Relaxed structures from a DFT study of Si at the Σ7 (321)[-111] symmetric tilt grain boundary in fcc Cu

They can include metastable forms and reference structures, such as a clean host or a free molecule. Learned potentials proposed many of the starting structures, and made any amorphous part.

A slab (Cu199Si), relaxed in r2SCAN with the first 32 atoms held:
200
Lattice="8.2576 -3.8621 0 8.2576 7.7243 0 0 0 36.37" pbc="T T F"
Cu 4.974 -0.899 16.291
Cu 11.168 -0.899 16.291
Cu 9.103 2.963 16.291
Cu 15.297 2.963 16.291
Cu 6.921 -2.365 17.173
Cu 4.856 1.497 17.173
Cu 11.05 1.497 17.173
Cu 8.985 5.359 17.173
Cu 0.884 0.216 17.443
Cu 7.078 0.216 17.443
Cu 5.014 4.078 17.443
Cu 11.207 4.078 17.443
Cu 2.869 -1.207 17.562
Cu 9.063 -1.207 17.562
Cu 6.998 2.655 17.562
Cu 13.192 2.655 17.562
Cu 5.237 -0.889 18.631
Cu 11.431 -0.889 18.631
Cu 9.366 2.973 18.631
Cu 15.559 2.973 18.631
Cu 3.312 0.571 19.028
Cu 9.506 0.571 19.028
Cu 7.441 4.433 19.028
Cu 13.635 4.433 19.028
Cu 9.502 -2.153 19.629
Cu 7.438 1.709 19.629
Cu 13.631 1.709 19.629
Cu 11.566 5.571 19.629
Cu 7.442 -0.772 19.793
Cu 5.377 3.09 19.793
Cu 11.571 3.09 19.793
Cu 9.506 6.952 19.793
Cu 9.113 -2.841 6.508
Cu 7.048 1.021 6.507
Cu 13.242 1.021 6.508
Cu 11.177 4.883 6.508
Cu 2.886 -0.374 6.9
Cu 9.08 -0.374 6.9
Cu 7.016 3.488 6.9
Cu 13.209 3.488 6.9
Cu 4.952 -1.745 7.309
Cu 2.887 2.117 7.31
Cu 9.08 2.117 7.31
Cu 7.016 5.979 7.309
Cu 7.004 -3.139 7.753
Cu 4.94 0.723 7.754
Cu 11.133 0.723 7.754
Cu 9.069 4.585 7.754
Cu 6.991 -0.69 8.22
Cu 4.927 3.172 8.221
Cu 11.12 3.172 8.221
Cu 9.055 7.034 8.221
Cu 9.061 -2.032 8.762
Cu 6.997 1.831 8.762
Cu 13.191 1.831 8.762
Cu 11.126 5.692 8.762
Cu 2.887 0.46 9.226
Cu 9.08 0.46 9.226
Cu 7.016 4.322 9.226
Cu 13.209 4.322 9.225
Cu 4.957 -0.919 9.695
Cu 11.15 -0.92 9.696
Cu 9.085 2.943 9.695
Cu 15.279 2.943 9.695
Cu 7.018 -2.303 10.172
Cu 4.953 1.559 10.172
Cu 11.146 1.559 10.172
Cu 9.082 5.421 10.172
Cu 0.829 0.166 10.642
Cu 7.022 0.166 10.642
Cu 4.957 4.028 10.643
Cu 11.151 4.028 10.643
Cu 2.896 -1.209 11.13
Cu 9.09 -1.209 11.13
Cu 7.025 2.653 11.13
Cu 13.218 2.653 11.129
Cu 2.897 1.277 11.598
Cu 9.09 1.278 11.598
Cu 7.025 5.14 11.598
Cu 13.219 5.14 11.598
Cu 4.96 -0.094 12.081
Cu 11.153 -0.094 12.081
Cu 9.088 3.768 12.081
Cu 15.282 3.768 12.08
Cu 7.032 -1.478 12.573
Cu 4.967 2.384 12.573
Cu 11.16 2.384 12.574
Cu 9.096 6.246 12.574
Cu 9.091 -2.877 13.034
Cu 7.026 0.985 13.033
Cu 13.219 0.986 13.033
Cu 11.155 4.847 13.033
Cu 2.896 -0.373 13.524
Cu 9.089 -0.373 13.524
Cu 7.025 3.49 13.524
Cu 13.219 3.49 13.523
Cu 4.97 -1.743 13.964
Cu 2.906 2.119 13.963
Cu 9.099 2.119 13.963
Cu 7.035 5.981 13.963
Cu 7.026 -3.118 14.481
Cu 4.962 0.744 14.481
Cu 11.155 0.744 14.481
Cu 9.091 4.606 14.481
Cu 7.052 -0.683 15.021
Cu 4.987 3.179 15.02
Cu 11.181 3.178 15.02
Cu 9.116 7.041 15.021
Cu 9.081 -2.077 15.371
Cu 7.017 1.785 15.37
Cu 13.21 1.786 15.37
Cu 11.146 5.647 15.371
Cu 2.907 0.519 15.898
Cu 9.1 0.519 15.898
Cu 7.036 4.381 15.898
Cu 13.23 4.38 15.899
Cu 7.444 -3.175 20.476
Cu 5.379 0.688 20.474
Cu 11.574 0.687 20.479
Cu 9.508 4.549 20.474
Cu 5.398 -1.772 20.978
Cu 3.333 2.09 20.979
Cu 9.527 2.089 20.979
Cu 7.461 5.952 20.981
Cu 3.296 -0.411 21.386
Cu 9.491 -0.412 21.39
Cu 7.427 3.45 21.394
Cu 13.62 3.45 21.39
Cu 1.247 0.924 21.917
Cu 7.442 0.927 21.915
Cu 5.378 4.788 21.919
Cu 11.572 4.787 21.914
Cu 7.451 -1.522 22.347
Cu 5.387 2.341 22.346
Cu 9.515 6.201 22.347
Cu 11.579 2.341 22.351
Cu 5.367 -0.139 22.863
Cu 11.563 -0.139 22.871
Cu 9.498 3.724 22.862
Cu 15.692 3.722 22.872
Cu 3.31 1.233 23.334
Cu 9.505 1.235 23.333
Cu 7.442 5.096 23.338
Cu 13.636 5.095 23.332
Cu 9.498 -1.251 23.792
Cu 3.305 -1.248 23.787
Cu 7.435 2.609 23.806
Cu 13.63 2.613 23.794
Cu 1.243 0.123 24.288
Cu 7.436 0.124 24.285
Cu 5.376 3.987 24.292
Cu 11.568 3.989 24.286
Cu 7.436 -2.346 24.767
Cu 5.373 1.517 24.757
Cu 11.569 1.515 24.767
Cu 9.502 5.377 24.76
Cu 5.364 -0.979 25.236
Cu 3.308 2.882 25.25
Cu 9.501 2.891 25.237
Cu 7.435 6.745 25.251
Cu 3.301 0.396 25.723
Cu 9.506 0.393 25.711
Cu 7.436 4.251 25.735
Cu 13.629 4.258 25.72
Cu 9.488 -2.079 26.192
Cu 7.426 1.772 26.218
Cu 13.624 1.788 26.197
Cu 11.553 5.649 26.19
Cu 7.42 -0.685 26.682
Cu 5.363 3.181 26.681
Cu 11.568 3.175 26.681
Cu 9.496 7.03 26.678
Cu 7.427 -3.171 27.145
Cu 5.349 0.689 27.123
Cu 11.554 0.69 27.147
Cu 9.492 4.556 27.144
Cu 5.331 -1.818 27.601
Cu 3.274 2.06 27.613
Cu 9.482 2.073 27.586
Cu 7.407 5.91 27.616
Cu 3.273 -0.459 28.148
Cu 9.458 -0.46 28.135
Cu 7.414 3.368 28.185
Cu 13.596 3.397 28.152
Si 7.387 0.935 28.639
Cu 1.219 0.954 28.611
Cu 5.35 4.811 28.622
Cu 11.546 4.818 28.619
Cu 7.427 -1.499 29.074
Cu 5.378 2.332 29.079
Cu 11.548 2.342 29.071
Cu 9.49 6.219 29.067
Cu 5.374 -0.139 29.463
Cu 11.548 -0.144 29.466
Cu 9.508 3.745 29.48
Cu 15.681 3.731 29.469
Cu 9.46 1.267 29.827
Cu 3.325 1.249 29.865
Cu 7.459 5.124 29.87
Cu 13.651 5.116 29.867
